Calculated properties

crystal, space group, case, theory, result, lab value
Cr2GaN, R3m, without spin polarization, WC, average DOS within approximately ±0.4 eV of the Fermi level 1.066 states/eV per atom, -
Mg8Cu5AuGe2, C2/m, under 4 GPa, PBEsol, average DOS within approximately ±0.4 eV of the Fermi level 0.275 states/eV per atom, -
IrCo5Al6, Cmmm, -, PBEsol, average DOS within approximately ±0.4 eV of the Fermi level 0.449 states/eV per atom; polycrystalline shear modulus in the Voigt-Reuss-Hill approximation 118.8 GPa; Hill-averaged Young's modulus 298.0 GPa; polycrystalline Poisson's ratio ν (Hill average) 0.254; longitudinal sound velocity v_l (polycrystalline) 6.839 km/s; transverse acoustic velocity v_T in polycrystalline form 3.929 km/s, -
ThMn2Si2, I4/mmm, uud state, LDA, average DOS within approximately ±0.4 eV of the Fermi level 0.795 states/eV per atom; spin polarization near E_F -8.56 %; highest spin moment of any atom 1.568 μ_B, "ThMn2Si2 (tetragonal, I4/mmm): ordered moment = 1.75 μB (for Mn)"
NaRuFeP2, C2, -, LAK, average DOS within approximately ±0.4 eV of the Fermi level 0.492 states/eV per atom, -
Ni12AlBi3, P4/mmm, -, vdW-DF-C09, average DOS within approximately ±0.4 eV of the Fermi level 0.782 states/eV per atom, -
SnMo3SSe7, Pm, same cell size and shape as VMo3SSe7, r2SCAN-L, average DOS within approximately ±0.4 eV of the Fermi level 0.211 states/eV per atom, -
TiCoSi, Pnma, -, MN15-L, average DOS within approximately ±0.4 eV of the Fermi level 0.693 states/eV per atom, -
Nb5B6, Cmmm, under biaxial strain of +0.5% in the (001) plane, r2SCAN, average DOS within approximately ±0.4 eV of the Fermi level 0.274 states/eV per atom; E_strain 0.933 meV atom⁻¹; direction-averaged in-plane stress σ_ip (positive for tension) 2.848 GPa, -
InSb4Te7, P-3m1, under biaxial strain of +1.6% in the (0001) plane, HSE06+D3(BJ), average DOS within approximately ±0.4 eV of the Fermi level 0.220 states/eV per atom, -
Sn2Pt3S5Se5, P3m1, under 8 GPa, TPSS, average DOS within approximately ±0.4 eV of the Fermi level 0.169 states/eV per atom, -
In8Bi2AsP3, Pm, -, PBEsol+D3(BJ), average DOS within approximately ±0.4 eV of the Fermi level 0.372 states/eV per atom, -